[r²SCAN] (11-20)-oriented RhAl3S6 surface (R-3, no. 148), t_film = 12.0 Å: EA = 5.72 eV
[HSE03] PbFAt, Sb substituting for Pb in a sheet, 1 in 8 (remark: doubtful): EA = 4.20 eV
[PBEsol+D3] (100)-oriented Cs2MgI4 surface (I4/mmm, no. 139), t_film = 14.5 Å: EA = 2.75 eV
[DFT-LDA] In5N2PAs2 (Imm2), (100) surface, 3.9 Å film: EA = 4.08 eV
[MS0] (100)-oriented MgPb6S7 surface (C2/m, no. 12), t_film = 12.9 Å: EA = 3.09 eV
[GGA-PBEsol] (010)-oriented Pb3CdSSe3 surface (Cm, no. 8), t_film = 6.3 Å: EA = 4.23 eV
[HSE] (010)-oriented RuSbAs surface (P21/c, no. 14), t_film = 16.1 Å: EA = 4.68 eV
[PBE0@PBE] (100)-oriented K2HOBr surface (P21/m, no. 11), t_film = 6.3 Å: EA = 0.65 eV
[rVV10] GeI2 (R-3m), sheet, 3 layers: EA = 4.04 eV
[r2SCAN-L] WMoSSe3, 2D form (remark: doubtful): EA = 3.94 eV
[HSE12] (010)-oriented γ-caesium lead iodide surface, t_film = 9.5 Å: EA = 2.55 eV
[r2SCAN+D3(BJ)] TaMoReSe6 (Cm, no. 8), 2D form, 2-layer stack (remark: doubtful): EA = 4.26 eV